SrCa3Mg4 (P4/mmm) / DFT-r2SCAN / near-Fermi-level density of states (DOS, window half-width ≈ 0.2 eV): 0.802 states/eV per atom / GH: 16.52 GPa / Hill Young's modulus EH: 40.52 GPa / elastic modulus C11: 53.99 GPa / elastic modulus C12: 0.96 GPa / elastic modulus C13: 19.21 GPa
ThBi (R-3m) / DFT (LDA) / near-Fermi-level density of states (DOS, window half-width ≈ 0.2 eV): 1.069 states/eV per atom / Fermi velocity averaged over the Fermi surface: 5.407 10⁵ m/s
Pt5NiGe3 (Amm2), at 9 GPa / DFT-PBEsol / near-Fermi-level density of states (DOS, window half-width ≈ 0.2 eV): 0.253 states/eV per atom
TiGe (P213) / DFT-PBEsol / near-Fermi-level density of states (DOS, window half-width ≈ 0.2 eV): 0.974 states/eV per atom
Pt3S2Se2Te2 (P3m1), +1.5% uniaxial strain along [11-20] / rev-vdW-DF2 / near-Fermi-level density of states (DOS, window half-width ≈ 0.2 eV): 0.332 states/eV per atom / total energy per atom referenced to zero strain: 1.704 meV/atom / uniaxial normal stress (compression negative): 1.738 GPa
Fe3CoMnNi (P4mm), +1.6% biaxial strain in the (001) plane / rMS-RPBEl / near-Fermi-level density of states (DOS, window half-width ≈ 0.2 eV): 1.004 states/eV per atom / near-EF spin polarization: -40.90 % / largest local spin magnetic moment μ_spin: 2.917 μ_B
La2Cu2AlGa5 (Amm2) / DFT-HSE06 / near-Fermi-level density of states (DOS, window half-width ≈ 0.2 eV): 0.274 states/eV per atom
Ti3Co5 (Cmmm), -0.5% uniaxial strain along [001] / DFT-PBEsol / near-Fermi-level density of states (DOS, window half-width ≈ 0.2 eV): 0.664 states/eV per atom / near-EF spin polarization: -13.48 % / largest local spin magnetic moment μ_spin: 0.364 μ_B / total energy per atom referenced to zero strain: 0.285 meV/atom / uniaxial normal stress (compression negative): -0.960 GPa
Ti5C4N (Immm), +1.5% biaxial strain in the (010) plane / DFT-r2SCAN / near-Fermi-level density of states (DOS, window half-width ≈ 0.2 eV): 0.185 states/eV per atom / total energy per atom referenced to zero strain: 8.037 meV/atom / average in-plane stress (tensile positive): 8.534 GPa
Fe7Ni (#65), +3.6% biaxial (001) strain at constant perpendicular cell length / DFT-PBEsol / near-Fermi-level density of states (DOS, window half-width ≈ 0.2 eV): 1.026 states/eV per atom / near-EF spin polarization: 6.13 % / largest local spin magnetic moment μ_spin: 2.527 μ_B / average in-plane stress (tensile positive): 13.76 GPa
BaRh2Ge2 (#139) / rev-vdW-DF2 / near-Fermi-level density of states (DOS, window half-width ≈ 0.2 eV): 0.274 states/eV per atom
CaCu2Ga (R-3m), on the lattice of CaCu2Al / DFT-PBEsol / near-Fermi-level density of states (DOS, window half-width ≈ 0.2 eV): 0.429 states/eV per atom / Fermi velocity averaged over the Fermi surface: 7.206 10⁵ m/s / GH: 32.05 GPa / Hill Young's modulus EH: 81.25 GPa / elastic modulus C11: 159.0 GPa / elastic modulus C12: 53.72 GPa
LiCo3C (#221) / DFT (LDA) / near-Fermi-level density of states (DOS, window half-width ≈ 0.2 eV): 1.041 states/eV per atom / near-EF spin polarization: -77.11 % / largest local spin magnetic moment μ_spin: 0.696 μ_B
Ta2Cr (#139), +1% uniaxial strain parallel to [110] / DFT-HSE06 / near-Fermi-level density of states (DOS, window half-width ≈ 0.2 eV): 0.828 states/eV per atom / Fermi velocity averaged over the Fermi surface: 4.264 10⁵ m/s / total energy per atom referenced to zero strain: 0.551 meV/atom / uniaxial normal stress (compression negative): 0.788 GPa
Sc2PtAl4Ge2 (I4/mmm) / MS-B86bl / near-Fermi-level density of states (DOS, window half-width ≈ 0.2 eV): 0.374 states/eV per atom
TiTa2VC3 (R3m) / OFR2 / near-Fermi-level density of states (DOS, window half-width ≈ 0.2 eV): 0.642 states/eV per atom
L12 PtCu3, +2% biaxial (110) strain at constant perpendicular cell length / DFT-HSE06 / near-Fermi-level density of states (DOS, window half-width ≈ 0.2 eV): 0.246 states/eV per atom / total energy per atom referenced to zero strain: 11.22 meV/atom / average in-plane stress (tensile positive): 6.619 GPa
Ni7AlGe2 (I4/mmm) / BEEF-vdW / near-Fermi-level density of states (DOS, window half-width ≈ 0.2 eV): 0.488 states/eV per atom
Dy4SiSe3 (#139) / HLE17 / near-Fermi-level density of states (DOS, window half-width ≈ 0.2 eV): 1.923 states/eV per atom / near-EF spin polarization: -91.51 % / largest local spin magnetic moment μ_spin: 4.174 μ_B
Cs2TcFCl5 (I4mm) / WC / near-Fermi-level density of states (DOS, window half-width ≈ 0.2 eV): 1.635 states/eV per atom
infinite-layer nickelate GdNiO2, external pressure of 8 GPa / PBEsol+U / near-Fermi-level density of states (DOS, window half-width ≈ 0.2 eV): 0.306 states/eV per atom / Fermi velocity averaged over the Fermi surface: 5.083 10⁵ m/s / near-EF spin polarization: 15.01 % / largest local spin magnetic moment μ_spin: 6.876 μ_B
Mg3Y4Co2 (#10), +1.5% uniaxial strain parallel to [100] / MS-PBEl / near-Fermi-level density of states (DOS, window half-width ≈ 0.2 eV): 0.779 states/eV per atom
VTa8 (#139) / DFT-r2SCAN / near-Fermi-level density of states (DOS, window half-width ≈ 0.2 eV): 1.367 states/eV per atom / GH: 63.64 GPa / Hill Young's modulus EH: 172.7 GPa / elastic modulus C11: 275.4 GPa / elastic modulus C12: 163.5 GPa / elastic modulus C13: 163.4 GPa
Pt3Cu5 (#65) / OFR2 / near-Fermi-level density of states (DOS, window half-width ≈ 0.2 eV): 0.580 states/eV per atom
Ni2In-type Cu2In / vdW-DF-C09 / near-Fermi-level density of states (DOS, window half-width ≈ 0.2 eV): 0.175 states/eV per atom
Nb2MoS4Se2 (#187) / TASK / near-Fermi-level density of states (DOS, window half-width ≈ 0.2 eV): 0.643 states/eV per atom
Au2Ag3 (#166) / DFT (LDA) / near-Fermi-level density of states (DOS, window half-width ≈ 0.2 eV): 0.260 states/eV per atom
Sr2CuO2Cl2 (#139) / GAM / near-Fermi-level density of states (DOS, window half-width ≈ 0.2 eV): 0.127 states/eV per atom
LaAg2Sn2 (#139) / DFT-HSE06 / near-Fermi-level density of states (DOS, window half-width ≈ 0.2 eV): 0.198 states/eV per atom
Na2CuBr4 (Cmmm) / DFT-PBEsol / near-Fermi-level density of states (DOS, window half-width ≈ 0.2 eV): 0.580 states/eV per atom / near-EF spin polarization: -89.73 % / largest local spin magnetic moment μ_spin: 0.467 μ_B
TaFe6In (P4/mmm) / LAK / near-Fermi-level density of states (DOS, window half-width ≈ 0.2 eV): 0.655 states/eV per atom / near-EF spin polarization: -14.37 % / largest local spin magnetic moment μ_spin: 2.749 μ_B
TaNbFe (#69) / DFT (LDA) / near-Fermi-level density of states (DOS, window half-width ≈ 0.2 eV): 1.064 states/eV per atom